compound; case; functional; remark; ¹⁷O quadrupolar coupling constant C_Q [MHz]
amorphous phase of InGaZnO4 (270 K/ps quench); O atom (bonded to 1 In and 2 Ga at 1.86 to 2.09 Å), defect-free, quenched sample 3; LAK on r²SCAN geometries; "such values missed their lab check; a learned potential made the glass"; 5.29